First-principles data

Q: What does r2SCAN+rVV10 give for antifluorite Na2Se?
A: The rate of change of the band gap with pressure is 111 meV/GPa, the calculated ∂Eg/∂(ln V) is -3.04 eV, the calculated dE_g^dir/d ln V is -3.04 eV and the inverse volume compressibility is 27.3 GPa.

Task: estimate the r2SCAN+rVV10 result for monoclinic KSe3 (C2, monoclinic).
Answer: rate of change of the band gap with pressure -300 meV/GPa, calculated ∂Eg/∂(ln V) 3.67 eV, calculated dE_g^dir/d ln V 4.01 eV and inverse volume compressibility 12.3 GPa

Task: estimate the r2SCAN+U result for Rb2KCoF6 (C2/m).
Answer: rate of change of the band gap with pressure 3.5 meV/GPa, calculated ∂Eg/∂(ln V) -0.15 eV, calculated dE_g^dir/d ln V -0.15 eV, d ln μ/d ln V of the magnetic moment μ 0.01 and inverse volume compressibility 42.2 GPa

Q: What does r2SCAN+U give for CrSO4 (Cmcm)?
A: The rate of change of the band gap with pressure is -42.2 meV/GPa, the calculated ∂Eg/∂(ln V) is 2.49 eV, the calculated dE_g^dir/d ln V is 2.49 eV, the d ln μ/d ln V of the magnetic moment μ is 0.08 and the inverse volume compressibility is 59.0 GPa.

Task: estimate the r2SCAN+rVV10 result for orthorhombic Rb2MnS2 (Ibam, orthorhombic).
Answer: rate of change of the band gap with pressure 132 meV/GPa, calculated ∂Eg/∂(ln V) -3.71 eV, calculated dE_g^dir/d ln V -3.54 eV, d ln μ/d ln V of the magnetic moment μ 0.14 and inverse volume compressibility 28.1 GPa

Experiment gives BaFeSi4O10 (gillespite I (tetragonal), P4/ncc) a bulk modulus of 62 GPa (single crystal, isothermal, static compression).
Task: estimate the r2SCAN+U result for gillespite II (BaFeSi4O10).
Answer: rate of change of the band gap with pressure -15.3 meV/GPa, calculated ∂Eg/∂(ln V) 0.84 eV, calculated dE_g^dir/d ln V 3.26 eV, d ln μ/d ln V of the magnetic moment μ 0.07 and inverse volume compressibility 55.2 GPa

Q: What does r2SCAN+rVV10 give for triclinic PbMo2O5(SeO3)2 (P-1, triclinic)?
A: The rate of change of the band gap with pressure is -102 meV/GPa, the calculated ∂Eg/∂(ln V) is 3.47 eV, the calculated dE_g^dir/d ln V is 2.86 eV and the inverse volume compressibility is 33.9 GPa.

Task: estimate the r2SCAN+rVV10 result for trigonal V2WSe4S2 (P3m1, trigonal).
Answer: rate of change of the band gap with pressure -63.0 meV/GPa, calculated ∂Eg/∂(ln V) 2.05 eV, calculated dE_g^dir/d ln V -0.87 eV, d ln μ/d ln V of the magnetic moment μ 0.39 and inverse volume compressibility 32.5 GPa

Q: What does r²SCAN give for monoclinic PbCdOCl2 (P21/c, monoclinic)?
A: The rate of change of the band gap with pressure is -54.5 meV/GPa, the calculated ∂Eg/∂(ln V) is 1.63 eV, the calculated dE_g^dir/d ln V is 1.64 eV and the inverse volume compressibility is 29.8 GPa.

Q: What does r2SCAN+rVV10 give for triclinic C12H8F12I2N2 (P-1, triclinic)?
A: The rate of change of the band gap with pressure is 15.1 meV/GPa, the calculated ∂Eg/∂(ln V) is -0.16 eV, the calculated dE_g^dir/d ln V is -0.38 eV and the inverse volume compressibility is 10.8 GPa.

Task: estimate the r²SCAN result for hexagonal Ba3Rh2MoO9 (P63/mmc, hexagonal).
Answer: rate of change of the band gap with pressure 3.3 meV/GPa, calculated ∂Eg/∂(ln V) -0.48 eV, calculated dE_g^dir/d ln V -0.48 eV and inverse volume compressibility 144 GPa

Task: estimate the r²SCAN result for β-K2SO4-type Cs2SeO4.
Answer: rate of change of the band gap with pressure 121 meV/GPa, calculated ∂Eg/∂(ln V) -2.96 eV, calculated dE_g^dir/d ln V -3.14 eV and inverse volume compressibility 24.5 GPa

Task: estimate the r2SCAN+U result for clinopyroxene CaCoSi2O6.
Answer: rate of change of the band gap with pressure -9.8 meV/GPa, calculated ∂Eg/∂(ln V) 1.12 eV, calculated dE_g^dir/d ln V 1.17 eV, d ln μ/d ln V of the magnetic moment μ 0.01 and inverse volume compressibility 114 GPa

Task: estimate the r2SCAN+rVV10 result for tetragonal Sr4GeTe5 (I4, tetragonal).
Answer: rate of change of the band gap with pressure -67.1 meV/GPa, calculated ∂Eg/∂(ln V) 2.41 eV, calculated dE_g^dir/d ln V 2.03 eV and inverse volume compressibility 35.9 GPa

Task: estimate the r²SCAN result for monoclinic In2GeS4 (C2/m, monoclinic).
Answer: rate of change of the band gap with pressure -37.1 meV/GPa, calculated ∂Eg/∂(ln V) 2.12 eV, calculated dE_g^dir/d ln V 4.34 eV and inverse volume compressibility 57.1 GPa

Task: estimate the r²SCAN result for orthorhombic KTbMo2O8 (Pbcn, orthorhombic) (remark: 4f levels left out).
Answer: rate of change of the band gap with pressure -3.1 meV/GPa, calculated ∂Eg/∂(ln V) 0.09 eV, calculated dE_g^dir/d ln V 0.09 eV and inverse volume compressibility 30.4 GPa

Task: estimate the r2SCAN+rVV10 result for C28H32N6 (P-1).
Answer: rate of change of the band gap with pressure -115 meV/GPa, calculated ∂Eg/∂(ln V) 1.28 eV, calculated dE_g^dir/d ln V 1.20 eV and inverse volume compressibility 11.2 GPa

Task: estimate the r2SCAN+rVV10 result for triclinic C22H24CuN4O4 (P-1, triclinic).
Answer: rate of change of the band gap with pressure -12.9 meV/GPa, calculated ∂Eg/∂(ln V) 0.15 eV, calculated dE_g^dir/d ln V -0.26 eV and inverse volume compressibility 11.7 GPa

Q: What does r²SCAN give for orthorhombic Li2MnSnS4 (Pna21, orthorhombic)?
A: The rate of change of the band gap with pressure is -33.4 meV/GPa, the calculated ∂Eg/∂(ln V) is 1.31 eV, the calculated dE_g^dir/d ln V is 0.87 eV, the d ln μ/d ln V of the magnetic moment μ is 0.03 and the inverse volume compressibility is 39.3 GPa.

Task: estimate the r2SCAN+rVV10 result for orthorhombic C3H7NS (P212121, orthorhombic).
Answer: rate of change of the band gap with pressure -83.7 meV/GPa, calculated ∂Eg/∂(ln V) 0.90 eV, calculated dE_g^dir/d ln V 0.49 eV and inverse volume compressibility 10.8 GPa

Q: What does r2SCAN+U give for orthorhombic CrCl2 (Pnnm, orthorhombic)?
A: The rate of change of the band gap with pressure is -190 meV/GPa, the calculated ∂Eg/∂(ln V) is 3.26 eV, the calculated dE_g^dir/d ln V is 2.95 eV, the d ln μ/d ln V of the magnetic moment μ is 0.08 and the inverse volume compressibility is 17.2 GPa.

Q: What does r²SCAN give for trigonal KCaBe2(BO3)2F (P-31c, trigonal)?
A: The rate of change of the band gap with pressure is 39.9 meV/GPa, the calculated ∂Eg/∂(ln V) is -4.16 eV, the calculated dE_g^dir/d ln V is -3.47 eV and the inverse volume compressibility is 104 GPa.

Task: estimate the r2SCAN+rVV10 result for rhombohedral Sr4TeS3 (R-3m, rhombohedral).
Answer: rate of change of the band gap with pressure -59.9 meV/GPa, calculated ∂Eg/∂(ln V) 2.93 eV, calculated dE_g^dir/d ln V 2.25 eV and inverse volume compressibility 48.9 GPa

Q: What does r2SCAN+U give for orthorhombic BaTm2NiO5 (Pnma, orthorhombic) (remark: 4f levels left out; 4f moments left out)?
A: The rate of change of the band gap with pressure is -12.9 meV/GPa, the calculated ∂Eg/∂(ln V) is 1.92 eV, the calculated dE_g^dir/d ln V is 1.92 eV, the d ln μ/d ln V of the magnetic moment μ is 0.03 and the inverse volume compressibility is 149 GPa.

Q: What does r²SCAN give for RbLiN2H4S2O6 (P-1)?
A: The rate of change of the band gap with pressure is 163 meV/GPa, the calculated ∂Eg/∂(ln V) is -3.55 eV, the calculated dE_g^dir/d ln V is -3.67 eV and the inverse volume compressibility is 21.8 GPa.

Q: What does r²SCAN give for half-Heusler ZrPtPb?
A: The rate of change of the band gap with pressure is 7.7 meV/GPa, the calculated ∂Eg/∂(ln V) is -1.03 eV and the inverse volume compressibility is 134 GPa.

Task: estimate the r²SCAN result for orthorhombic Mg2PtO4 (Imma, orthorhombic).
Answer: rate of change of the band gap with pressure 5.5 meV/GPa, calculated ∂Eg/∂(ln V) -0.84 eV, calculated dE_g^dir/d ln V -1.61 eV and inverse volume compressibility 154 GPa

Q: What does r2SCAN+rVV10 give for cubic MgHg3Se4 (P-43m, cubic)?
A: The rate of change of the band gap with pressure is 42.8 meV/GPa, the calculated ∂Eg/∂(ln V) is -2.24 eV, the calculated dE_g^dir/d ln V is -2.24 eV and the inverse volume compressibility is 52.4 GPa.

Q: What does r²SCAN give for monoclinic Li3In(BO3)2 (P21/c, monoclinic)?
A: The rate of change of the band gap with pressure is 54.0 meV/GPa, the calculated ∂Eg/∂(ln V) is -4.53 eV, the calculated dE_g^dir/d ln V is -4.53 eV and the inverse volume compressibility is 84.0 GPa.

Task: estimate the r²SCAN result for monoclinic Ba3O2(PO4) (Cm, monoclinic).
Answer: rate of change of the band gap with pressure -21.5 meV/GPa, calculated ∂Eg/∂(ln V) 1.02 eV, calculated dE_g^dir/d ln V 1.31 eV, d ln μ/d ln V of the magnetic moment μ 0.06 and inverse volume compressibility 47.2 GPa

Task: estimate the r²SCAN result for trigonal SrVTeO6 (P312, trigonal).
Answer: rate of change of the band gap with pressure -3.4 meV/GPa, calculated ∂Eg/∂(ln V) 0.32 eV, calculated dE_g^dir/d ln V 0.33 eV, d ln μ/d ln V of the magnetic moment μ 0.18 and inverse volume compressibility 92.4 GPa

Q: What does r2SCAN+U give for SrLaFeO4 (I4mm)?
A: The rate of change of the band gap with pressure is -9.8 meV/GPa, the calculated ∂Eg/∂(ln V) is 1.47 eV, the calculated dE_g^dir/d ln V is 1.40 eV, the d ln μ/d ln V of the magnetic moment μ is 0.12 and the inverse volume compressibility is 151 GPa.